DFT results

* RhSi [P21/c, monoclinic]: r2SCAN with spin–orbit coupling (remark: The undoped crystal's own electrons and holes change the coefficient by 10 μV/K or more up to 10²⁰ per cm³ at 300 K, up to 10²¹ at 600 K and up to 10²¹ at 900 K, and the second set's often at heavier doping and lower temperature too. Those values, of which some even have their sign reversed, hang on the overlap, and on giving electrons and holes the same relaxation time. HSE06 gives these bands no gap) intrinsic carrier concentration at 300 K 3.3e+20 cm⁻³, intrinsic carrier concentration at 600 K 3.8e+20 cm⁻³, intrinsic carrier concentration at 900 K 4.7e+20 cm⁻³
* TlBSe3 [Cc, monoclinic]: HSE06 with spin–orbit coupling intrinsic carrier concentration at 900 K 5.5e+15 cm⁻³
* AgPt2Se3 [P-3m1, trigonal]: HSE06 with spin–orbit coupling intrinsic carrier concentration at 300 K 8.6e+14 cm⁻³, intrinsic carrier concentration at 600 K 6.9e+17 cm⁻³, intrinsic carrier concentration at 900 K 8.7e+18 cm⁻³
* Rb2PtTe2 [Immm, orthorhombic]: HSE06 with spin–orbit coupling intrinsic carrier concentration at 900 K 1.4e+16 cm⁻³
* Rb2TiBr6 [Fm-3m]: r2SCAN with spin–orbit coupling intrinsic carrier concentration at 900 K 4.7e+16 cm⁻³
* Sc2Rh5GaB2 [P4/mbm]: r2SCAN with spin–orbit coupling (remark: The undoped crystal's own electrons and holes change the coefficient by 10 μV/K or more up to 10²¹ per cm³ at 300 K, up to 10²¹ at 600 K and up to 10²¹ at 900 K, and the second set's often at heavier doping and lower temperature too. Those values hang on the overlap, and on giving electrons and holes the same relaxation time. r2SCAN can close a real gap. HSE06 gives these bands no gap) intrinsic carrier concentration at 300 K 1.4e+21 cm⁻³, intrinsic carrier concentration at 600 K 1.5e+21 cm⁻³, intrinsic carrier concentration at 900 K 1.7e+21 cm⁻³
* In2GeSe [I-42d, tetragonal]: HSE06 with spin–orbit coupling intrinsic carrier concentration at 300 K 4.5e+14 cm⁻³, intrinsic carrier concentration at 600 K 1.1e+17 cm⁻³, intrinsic carrier concentration at 900 K 9.8e+17 cm⁻³
* AgCuGa2Se4 [I-4, tetragonal]: r2SCAN with spin–orbit coupling (remark: The undoped crystal's own electrons and holes change the coefficient by 10 μV/K or more up to 10¹⁸ per cm³ at 600 K and up to 10¹⁹ at 900 K, and the second set's often at heavier doping and lower temperature too. Those values, of which some even have their sign reversed, hang on the gap, and on giving electrons and holes the same relaxation time. r2SCAN usually makes a gap too narrow. HSE06 gives these bands a gap of 1.28 eV) intrinsic carrier concentration at 300 K 7.8e+13 cm⁻³, intrinsic carrier concentration at 600 K 6.4e+16 cm⁻³, intrinsic carrier concentration at 900 K 8.9e+17 cm⁻³